Computed values

Within transition-state theory on rev-vdW-DF2//r2SCAN+rVV10, the etch step (*N)Si(OH)3 + H2O(g) → *NH + Si(OH)4(g) (H2O breaking the last Si-N back bond, with a neighbouring group of the surface as the proton's relay; once the site has reacted with 2 H2O) on β-Si3N4(0001) with 6.0 NH2 and 6.0 NH per nm² (1.50 nm² cell) (remark: r2SCAN+rVV10 missed its lab check on barriers; a lower path may exist) is found to have a log10 of the rate of crossing the barrier in s⁻¹ (from the gas at 1 Torr, per free site, 25 °C) of -14.3, a log10 of the rate of crossing the barrier in s⁻¹ (from the gas at 1 Torr, per free site, 250 °C) of -6.1, a log10 of the rate of crossing the barrier in s⁻¹ (from the gas at 1 Torr, per free site, 600 °C) of -1.5, a log10 of the rate constant of crossing the barrier in s⁻¹ (from the adsorbed state, 25 °C) of -12.8, a log10 of the rate constant of crossing the barrier in s⁻¹ (from the adsorbed state, 250 °C) of -0.6 and a log10 of the rate constant of crossing the barrier in s⁻¹ (from the adsorbed state, 600 °C) of 6.0.
The reaction O-SiH3* + HCOOH → O-SiH2(O2CH)* + H2 (co-reactant's ligand exchange; following O-H* + SiH3(NiPr2) → O-SiH3* + HNiPr2; the grafted Si is bonded to one O of the surface) on OH-terminated α-cristobalite SiO₂(101) with 4.9 OH nm⁻² as single silanols (lateral cell size 1.63 nm²) was studied in transition-state theory on HSE06-D3(BJ)//r2SCAN+rVV10 with a ωB97M-V cluster correction (remark: r2SCAN+rVV10 missed its lab check on barriers), where its log10 of the rate of crossing the barrier in s⁻¹ (from the gas at 1 Torr, per free site, 100 °C) equals -9.5, its log10 of the rate of crossing the barrier in s⁻¹ (from the gas at 1 Torr, per free site, 200 °C) equals -7.5, its log10 of the rate of crossing the barrier in s⁻¹ (from the gas at 1 Torr, per free site, 300 °C) equals -6.2, its log10 of the rate of crossing the barrier in s⁻¹ (from the gas at 1 Torr, per free site, 400 °C) equals -5.2, its log10 of the rate constant of crossing the barrier in s⁻¹ (from the adsorbed state, 100 °C) equals -7.5 and its log10 of the rate constant of crossing the barrier in s⁻¹ (from the adsorbed state, 200 °C) equals -3.6.
The ligand transfer F* + TiCl4 → Cl* + TiFCl3, which hands Cl to a top Al atom (originally bonded to 3 O and 3 F; already with 1 Cl in place of as many F) on F-terminated α-Al₂O₃(0001) (15.3 F/nm²) (A = 1.37 nm² per surface cell) was studied in transition-state theory on r2SCAN+rVV10 (remark: this method missed its lab check on barriers; a higher saddle may lie on the way; a surface atom is also pulled from its site; the products lie above the transition state), where its log10 of the rate of crossing the barrier in s⁻¹ (from the gas at 1 Torr, per free site, 150 °C) equals -19.7, its log10 of the rate of crossing the barrier in s⁻¹ (from the gas at 1 Torr, per free site, 250 °C) equals -15.4, its log10 of the rate of crossing the barrier in s⁻¹ (from the gas at 1 Torr, per free site, 350 °C) equals -12.4, its log10 of the rate constant of crossing the barrier in s⁻¹ (from the adsorbed state, 150 °C) equals -12.3, its log10 of the rate constant of crossing the barrier in s⁻¹ (from the adsorbed state, 250 °C) equals -7.4 and its log10 of the rate constant of crossing the barrier in s⁻¹ (from the adsorbed state, 350 °C) equals -4.0.
The reaction SiH3Cl(g) → SiH3* + Cl* (dissociative adsorption; SiH3 goes to the Ge rest atom and Cl to the Ge adatom) at an adatom and the nearest rest atom (bare Ge and bare Ge) on unpassivated Ge(111)-2×2 surface with germanium adatoms (lateral cell area of 1.66 nm²) was studied in transition-state theory on HSE06-D3(BJ)//r2SCAN+rVV10 (remark: r2SCAN+rVV10 missed its lab check on barriers), where its log10 of the rate of crossing the barrier in s⁻¹ (from the gas at 1 Torr, per free site, 300 °C) equals 2.1, its log10 of the rate of crossing the barrier in s⁻¹ (from the gas at 1 Torr, per free site, 400 °C) equals 2.0, its log10 of the rate of crossing the barrier in s⁻¹ (from the gas at 1 Torr, per free site, 500 °C) equals 2.0, its log10 of the rate constant of crossing the barrier in s⁻¹ (from the adsorbed state, 300 °C) equals 8.0, its log10 of the rate constant of crossing the barrier in s⁻¹ (from the adsorbed state, 400 °C) equals 8.5 and its log10 of the rate constant of crossing the barrier in s⁻¹ (from the adsorbed state, 500 °C) equals 8.8.
The etch step (*Si)(*SiH)2Si• + PF5(g) → (*Si)(*SiH)2SiF + PF4(g) (the dangling bond taking F from PF5) on Si(110), with one H on each top Si atom (1.25 nm² cell) was studied in transition-state theory on HSE06-D3(BJ)//r2SCAN+rVV10 (remark: this method missed its lab check on barriers; semilocal DFT tends to lower or remove radicals' barriers), where its log10 of the rate of crossing the barrier in s⁻¹ (from the gas at 1 Torr, per free site, 25 °C) equals -7.1, its log10 of the rate of crossing the barrier in s⁻¹ (from the gas at 1 Torr, per free site, 250 °C) equals -3.5, its log10 of the rate of crossing the barrier in s⁻¹ (from the gas at 1 Torr, per free site, 600 °C) equals -1.4, its log10 of the rate constant of crossing the barrier in s⁻¹ (from the adsorbed state, 25 °C) equals 2.1 and its log10 of the rate constant of crossing the barrier in s⁻¹ (from the adsorbed state, 250 °C) equals 6.3.
The ligand transfer F* + SiCl4 → Cl* + SiFCl3, which hands Cl to a top Zr atom (originally bonded to 5 F and 3 O; already with 1 Cl in place of as many F) on ZrO₂(-111) (monoclinic, fluorinated surface, 18.0 F/nm²) (A = 1.33 nm² per surface cell) was studied in transition-state theory on r2SCAN+rVV10 (remark: this method missed its lab check on barriers; a higher saddle may lie on the way; the products lie above the transition state; the starting surface has a lower form; the surface is metastable, as it has a lower form), where its log10 of the rate of crossing the barrier in s⁻¹ (from the gas at 1 Torr, per free site, 150 °C) equals -9.2, its log10 of the rate of crossing the barrier in s⁻¹ (from the gas at 1 Torr, per free site, 250 °C) equals -7.4, its log10 of the rate of crossing the barrier in s⁻¹ (from the gas at 1 Torr, per free site, 350 °C) equals -6.1, its log10 of the rate constant of crossing the barrier in s⁻¹ (from the adsorbed state, 150 °C) equals -3.1, its log10 of the rate constant of crossing the barrier in s⁻¹ (from the adsorbed state, 250 °C) equals -0.5 and its log10 of the rate constant of crossing the barrier in s⁻¹ (from the adsorbed state, 350 °C) equals 1.4.
The etch step (*C)2(*CF)CF + HF(g) → (*C)(*CF)CF2 + *CH (HF breaking the C-C back bond) on (2×1)-reconstructed diamond(100), dimer atoms each terminated by one F (1.01 nm² slab model) was studied in transition-state theory on HSE06-D3(BJ)//r2SCAN+rVV10 (remark: r2SCAN+rVV10 missed its lab check on barriers), where its log10 of the rate of crossing the barrier in s⁻¹ (from the gas at 1 Torr, per free site, 25 °C) equals -118.9, its log10 of the rate of crossing the barrier in s⁻¹ (from the gas at 1 Torr, per free site, 250 °C) equals -66.8 and its log10 of the rate of crossing the barrier in s⁻¹ (from the gas at 1 Torr, per free site, 600 °C) equals -39.1.
Within transition-state theory on r2SCAN+rVV10, the etch step NF3(g) → 3 F (each on 1 Ga) + N (on 1 N), which frees N2, with the surface's Ga-N formed, and Ga-N and Ga-N parted (NF3 breaking its N-F bond) on uncovered GaN (10-10) crystal face (0.99 nm² slab model) (remark: not checked against measurements) is found to have a log10 of the rate of crossing the barrier in s⁻¹ (from the gas at 1 Torr, per free site, 600 °C) of 4.2 and a log10 of the rate constant of crossing the barrier in s⁻¹ (from the adsorbed state, 25 °C) of 11.9.
Within transition-state theory on rev-vdW-DF2//r2SCAN+rVV10, the reaction H2S(g) → SH* + H* (dissociative adsorption) at two atoms of one trimer (bare As and bare As) on bare (111)B face of GaAs reconstructed with 2×2 periodicity (lateral cell area of 1.66 nm²) (remark: r2SCAN+rVV10 missed its lab check on barriers) is found to have a log10 of the rate of crossing the barrier in s⁻¹ (from the gas at 1 Torr, per free site, 400 °C) of -7.4, a log10 of the rate of crossing the barrier in s⁻¹ (from the gas at 1 Torr, per free site, 550 °C) of -5.5, a log10 of the rate of crossing the barrier in s⁻¹ (from the gas at 1 Torr, per free site, 700 °C) of -4.1 and a log10 of the rate constant of crossing the barrier in s⁻¹ (from the adsorbed state, 400 °C) of -0.4.